DFT results

HSE gives N on O's site next to interstitial H in theta-Al2O3 [C2/m] (charge +1, spin 1/2, on the O site with 3 Al at a mean 1.79 Å, about C1 symmetry, nucleus: O with 3 Al at 1.75 to 1.89 Å, 2.6 Å from the atom with the most spin) (remark: this charge is never the stable one) a ¹⁷O isotropic hyperfine coupling constant of -22.1 MHz, an anisotropic part b of the ¹⁷O hyperfine interaction (A∥ = a<sub>iso</sub> + 2b) of -9.64 MHz, a ¹⁷O C<sub>Q</sub> of 3.18 MHz, an electric field gradient asymmetry parameter of 0.41, a N↑ − N↓ in the atom's Voronoi cell of 0.055 electrons and a N<sub>s</sub>↑ − N<sub>s</sub>↓ in the atom's PAW sphere of 0.003 electrons.
HSE gives Ti on Hf's site in HfO2 [Pca21] (charge +1, spin 1/2, about C1 symmetry, nucleus: O with 1 Ti at 1.89 Å and 2 Hf at 2.22 to 2.52 Å, 2.29 Å from the atom with the most spin) (remark: a lower, rearranged state exists; the electron may be partly the host's own) a ¹⁷O isotropic hyperfine coupling constant of -44.4 MHz, an anisotropic part b of the ¹⁷O hyperfine interaction (A∥ = a<sub>iso</sub> + 2b) of -59.8 MHz, a ¹⁷O C<sub>Q</sub> of -5.75 MHz, an electric field gradient asymmetry parameter of 0.56, a N↑ − N↓ in the atom's Voronoi cell of 0.375 electrons and a N<sub>s</sub>↑ − N<sub>s</sub>↓ in the atom's PAW sphere of 0.008 electrons.
DD-PBE0 on HSE06 geometries predicts that Nb on Zr's site next to interstitial H in monoclinic ZrO2 [P21/c] (charge -1, spin 1/2, about C1 symmetry, nucleus: O with 3 Zr at 2.09 to 2.25 Å, 1 H at 2.16 Å and 1 Nb at 2.18 Å, 2.18 Å from the atom with the most spin) has a ¹⁷O isotropic hyperfine coupling constant of 3.58 MHz, an anisotropic part b of the ¹⁷O hyperfine interaction (A∥ = a<sub>iso</sub> + 2b) of -2.89 MHz, a ¹⁷O C<sub>Q</sub> of -1.44 MHz and a N↑ − N↓ in the atom's Voronoi cell of 0.025 electrons.
r2SCAN on HSE06 geometries gives the complex formed by an Al substitutional on Zr and a Ta substitutional on Hf (Al<sub>Zr</sub>–Ta<sub>Hf</sub>) in HfZrO<sub>4</sub> [Pc] (polar orthorhombic phase, Hf and Zr in alternate (001) planes, charge -1, spin 1/2, about C1 symmetry, nucleus: O with 1 Ta at 2.01 Å, 1 Zr at 2.14 Å and 1 Hf at 2.16 Å, 2.01 Å from the atom with the most spin) (remark: in a test radical the isotropic part was over 25% off the all-electron value) a ¹⁷O isotropic hyperfine coupling constant of 0.89 MHz and an anisotropic part b of the ¹⁷O hyperfine interaction (A∥ = a<sub>iso</sub> + 2b) of -2.44 MHz.